DFT results

Measurements on SnO2 (P42/mnm) find a band gap of 3.6 eV (n-type). Measurements on SnO2 (cassiterite, P42/mnm) find a density of 6.9 g/cm³ (average for mineral). When SnO2 (space group Pbca) is calculated with HSE06, the computed minimum direct energy gap is 3.16 eV, the density is 6.64 g/cm3 and the energy relative to competing phases is 55 meV atom⁻¹.
We ran r2SCAN on Cs2LiPO4 (space group Cmc21, No. 36) and found that its net spin moment is 0.0 μB/atom.
We ran r2SCAN+rVV10 on ScP (space group F-43m) and found that its B_0 is 69 GPa.
When Y8Al3N6 (space group P-3m1, No. 164) is calculated with r2SCAN, the B_0 is 126 GPa.